With SevenNet-l3i5 (machine-learned potential), we obtain for Ta5W (space group No. 164) (under 8 GPa pressure) (remark: without LO-TO splitting) an ω_max(Γ) of 190 cm^-1.
With N12-SX, we obtain for NbMoSeTe3 (space group No. 156) (-3% biaxial strain parallel to (0001)) a computed band gap of 0.00 eV.
With r²SCAN, we obtain for PbSn2Te2Se (space group C2) (remark: doubtful: the cells may differ in a second way, such as a distortion that only some of them made, so their differences needn't come from the stated change) a density of 6.719 g/cm³, an average distance from each atom to its closest neighbor of 2.969 angstrom, an average bond length from Te to its 6 closest atoms of 3.218 angstrom and an average bond length from Se to its 6 closest atoms of 3.128 angstrom.
With HSE, we obtain for Zr2HfS2Se4 (space group No. 156) a computed band gap of 0.96 eV.
With HSE, we obtain for LuZn3InO6 (space group No. 160) a computed band gap of 2.73 eV.
With optB88-vdW, we obtain for Ti2NbN3 (space group No. 71) an E_form of -1.77 eV/atom.
Calculations on CsAgPo (space group No. 129) (+1% biaxial strain parallel to (001)) with DFT-LDA yield a cell volume per atom of 35.8 Å³/atom.
Calculations on W2CGe (space group No. 160) with GGA-PBEsol yield a computed band gap of 0.00 eV.
With HSE, we obtain for Ge2S3Se (space group No. 6) (-2% biaxial strain parallel to (100)) a computed band gap of 0.68 eV.
Calculations on La2PtGe3 (space group No. 25) with GGA-PBEsol yield a cell volume per atom of 22.5 Å³/atom.
Calculations on zinc aluminum selenide (space group No. 111) (uniaxial ε_[110] = +1.5%, ε⊥ = 0) with SevenNet-l3i5 (machine-learned potential) yield an energy difference ΔE with respect to the unstrained lattice of 1.502 meV/atom and a uniaxial tensile stress (negative in compression) of 1.290 GPa.
Calculations on L12 Fe3Ga (space group No. 221) with PBEsol+DMFT yield a largest paramagnetic-state d-shell local moment at long times of 1.768 μ_B and a maximum instantaneous local moment of a d shell of 2.320 μ_B.
Calculations on NaTlSe2S (space group No. 8) with r²SCAN yield a maximum phonon frequency at Γ (simulation cell) of 341.5 cm^-1 and an enthalpy of mixing ΔH_mix from the Cm end members NaTlS3 and NaTlSe3 of 26.35 meV/atom.
With r²SCAN+D3(BJ)-ATM, we obtain for In3GaSe2S2 (space group No. 160) (-1% biaxial strain parallel to (0001)) a cell volume per atom of 26.5 Å³/atom.
Calculations on Mg2Y6Ga3Si (space group No. 107) with DFT-LDA yield a computed band gap of 0.00 eV.
With WC, we obtain for BaScPd2Ga2 (space group No. 164) a near-Fermi-level density of states (DOS, window half-width ≈ 0.2 eV) of 0.761 states/eV per atom.